First-principles data

Nb2AlC MAX phase (space group P63/mmc) by LAK (remark: without LO-TO splitting) → maximum zone-center phonon frequency (no LO-TO splitting) 619 1/cm